Calculated properties

| crystal | case | functional | remark | result |
|---|---|---|---|---|
| the reaction CH3CH(CH3)NC(CH3)O* + O* → CH3CH(CH2)NC(CH3)O* + OH* on Co(0001) | - | rev-vdW-DF2 | - | d(C–H) at the transition state for the bond being cleaved 1.52 Å; forming H-O bond distance at the TS 1.16 Å; magnitude of the imaginary frequency at the transition state in the rigid-slab approximation 1216 cm-1; net QTAIM charge on the adsorbate in the transition state -1.50 e; ΔZPE‡ (forward) -0.18 eV |
| dissociation of adsorbed CHCHCHCHC into adsorbed CCHCHCHC and H on Ru(10-15) | - | rev-vdW-DF2 | - | d(C–H) at the transition state for the bond being cleaved 1.50 Å; magnitude of the imaginary frequency at the transition state in the rigid-slab approximation 694 cm-1; net QTAIM charge on the adsorbate in the transition state -1.17 e |
| CH₃C(CH₂)NC(CH₃)NC(CH₂)CH₃* → CH₃C(CH₂)NC(CH₃)NC(CH₂)CH₂* + H* step on the Ni-terminated δ-Ni₂Si(100) slab (axes b < a < c) | - | rev-vdW-DF2 | - | d(C–H) at the transition state for the bond being cleaved 1.62 Å; magnitude of the imaginary frequency at the transition state in the rigid-slab approximation 755 cm-1; net QTAIM charge on the adsorbate in the transition state -1.02 e; ΔZPE‡ (forward) -0.17 eV |
| the reaction Ir(EtCp)(chd)* → Ir(cyclo[C(CHCH3)CHCHCHCH])(chd)* + H* on Ir(111) precovered with 1.2 (EtCp) per nm² | 1.61 nm² cell, chd: 1,3-cyclohexadiene | rev-vdW-DF2 | - | d(C–H) at the transition state for the bond being cleaved 1.47 Å; magnitude of the imaginary frequency at the transition state in the rigid-slab approximation 838 cm-1; net QTAIM charge on the adsorbate in the transition state 0.11 e; ΔZPE‡ (forward) -0.08 eV |
| elementary step CH₃CHC* → CH₃CC* + H* at the Al/Co-terminated (110) surface of CoAl | - | rev-vdW-DF2 | - | d(C–H) at the transition state for the bond being cleaved 1.44 Å; magnitude of the imaginary frequency at the transition state in the rigid-slab approximation 601 cm-1; net QTAIM charge on the adsorbate in the transition state -0.90 e; ΔZPE‡ (forward) -0.16 eV |
| *CH₃CHCH → *CH₃CCH + *H on CoSi₂(111) (Si-terminated) | - | rev-vdW-DF2 | - | d(C–H) at the transition state for the bond being cleaved 1.58 Å; magnitude of the imaginary frequency at the transition state in the rigid-slab approximation 1270 cm-1; net QTAIM charge on the adsorbate in the transition state -1.37 e; ΔZPE‡ (forward) -0.18 eV |
| elementary step CH₃CH* + O* → CH₂CH* + OH* on Ni(111) | - | rev-vdW-DF2 | - | d(C–H) at the transition state for the bond being cleaved 1.50 Å; forming H-O bond distance at the TS 1.34 Å; magnitude of the imaginary frequency at the transition state in the rigid-slab approximation 1580 cm-1; net QTAIM charge on the adsorbate in the transition state -1.06 e; ΔZPE‡ (forward) -0.18 eV |
| dissociation of adsorbed CH₄ into adsorbed CH₃ and H on Mo(111) | - | rev-vdW-DF2 | - | d(C–H) at the transition state for the bond being cleaved 1.59 Å; magnitude of the imaginary frequency at the transition state in the rigid-slab approximation 850 cm-1; net QTAIM charge on the adsorbate in the transition state -0.38 e; ΔZPE‡ (forward) -0.16 eV |
| reaction RhCp(CO)2* → Rh(cyclo[CCHCHCHCH])(CO)2* + H* on Rh(111) precovered with 12.7 H per nm² | slab area 1.57 × 10⁻¹⁴ cm² per cell | rev-vdW-DF2 | - | d(C–H) at the transition state for the bond being cleaved 1.52 Å; magnitude of the imaginary frequency at the transition state in the rigid-slab approximation 686 cm-1; net QTAIM charge on the adsorbate in the transition state -0.05 e; ΔZPE‡ (forward) -0.19 eV |
| reaction cyclo[C(CH3)CH2CH2CHCH]* → MeCpH* + H* on Al/Sc-terminated Al3Sc(111) | MeCpH: 1-methylcyclopentadiene | rev-vdW-DF2 | - | d(C–H) at the transition state for the bond being cleaved 1.66 Å; magnitude of the imaginary frequency at the transition state in the rigid-slab approximation 700 cm-1; net QTAIM charge on the adsorbate in the transition state -0.77 e; ΔZPE‡ (forward) -0.16 eV |
| the reaction CH2CHCHC* → CHCHCHC* + H* on Al-terminated RuAl(100) | - | rev-vdW-DF2 | - | d(C–H) at the transition state for the bond being cleaved 1.45 Å; magnitude of the imaginary frequency at the transition state in the rigid-slab approximation 1015 cm-1; net QTAIM charge on the adsorbate in the transition state -2.60 e; ΔZPE‡ (forward) -0.18 eV |
| reaction Ni(iPr-amd)* → Ni(CH3CH(CH2)NC(CH3)NCH(CH3)CH3)* + H* on Al/Ni-terminated NiAl(110) | iPr-amd: N,N'-diisopropylacetamidinate | rev-vdW-DF2 | the barrier may be too low, as DFT didn't follow the whole path | d(C–H) at the transition state for the bond being cleaved 1.58 Å; magnitude of the imaginary frequency at the transition state in the rigid-slab approximation 846 cm-1; net QTAIM charge on the adsorbate in the transition state -0.94 e; ΔZPE‡ (forward) -0.16 eV |
| reaction Ir(CH3CH(CH2)CH3)F5* → Ir(CH3C(CH2)CH3)F5* + H* on Al/Ir-terminated IrAl(110) | - | rev-vdW-DF2 | - | d(C–H) at the transition state for the bond being cleaved 2.15 Å; magnitude of the imaginary frequency at the transition state in the rigid-slab approximation 76 cm-1; net QTAIM charge on the adsorbate in the transition state -1.87 e; ΔZPE‡ (forward) -0.16 eV |
| the reaction CH3N(CH3)CH2C(CH2)O* → CH3N(CH3)CHC(CH2)O* + H* on Cu(111) | - | rev-vdW-DF2 | - | d(C–H) at the transition state for the bond being cleaved 1.73 Å; magnitude of the imaginary frequency at the transition state in the rigid-slab approximation 639 cm-1; net QTAIM charge on the adsorbate in the transition state -0.41 e; ΔZPE‡ (forward) -0.22 eV |
| *CH₃CCH₂ → *CH₂CCH₂ + *H on NiSi₂(111) (Si-terminated) | - | rev-vdW-DF2 | - | d(C–H) at the transition state for the bond being cleaved 1.48 Å; magnitude of the imaginary frequency at the transition state in the rigid-slab approximation 978 cm-1; net QTAIM charge on the adsorbate in the transition state -1.44 e; ΔZPE‡ (forward) -0.16 eV |
| reaction TaCp(CO)4* → Ta(cyclo[CCHCHCHCH])(CO)4* + H* on Si-terminated TaSi2(10-12) | - | rev-vdW-DF2 | the surface itself rearranges | d(C–H) at the transition state for the bond being cleaved 1.50 Å; magnitude of the imaginary frequency at the transition state in the rigid-slab approximation 777 cm-1; net QTAIM charge on the adsorbate in the transition state -2.06 e; ΔZPE‡ (forward) -0.20 eV |
| elementary step CH₃CHNCH₃* → CH₃CNCH₃* + H* at the Al/Rh-terminated (110) surface of RhAl | - | rev-vdW-DF2 | - | d(C–H) at the transition state for the bond being cleaved 1.50 Å; magnitude of the imaginary frequency at the transition state in the rigid-slab approximation 664 cm-1; net QTAIM charge on the adsorbate in the transition state -0.61 e; ΔZPE‡ (forward) -0.13 eV |
| elementary step C₂H₄* → CH₂CH* + H* at the Co/Si-terminated (100) surface of CoSi | - | rev-vdW-DF2 | - | d(C–H) at the transition state for the bond being cleaved 1.16 Å; magnitude of the imaginary frequency at the transition state in the rigid-slab approximation 385 cm-1; net QTAIM charge on the adsorbate in the transition state -0.67 e; ΔZPE‡ (forward) -0.09 eV |
| H transfer from adsorbed CH₃N to the Si/Ti-terminated C54-TiSi₂(131) surface (unit cell with a < b < c) to give CH₂N* and H* | - | rev-vdW-DF2 | - | d(C–H) at the transition state for the bond being cleaved 1.80 Å; magnitude of the imaginary frequency at the transition state in the rigid-slab approximation 839 cm-1; net QTAIM charge on the adsorbate in the transition state -1.54 e; ΔZPE‡ (forward) -0.16 eV |
| reaction Pt(MeCp)(CH3)3* + O* → Pt(MeCp)(CH2)(CH3)2* + OH* on Pt(111) | - | rev-vdW-DF2 | - | d(C–H) at the transition state for the bond being cleaved 1.33 Å; forming H-O bond distance at the TS 1.39 Å; magnitude of the imaginary frequency at the transition state in the rigid-slab approximation 1161 cm-1; net QTAIM charge on the adsorbate in the transition state -0.21 e; ΔZPE‡ (forward) -0.08 eV |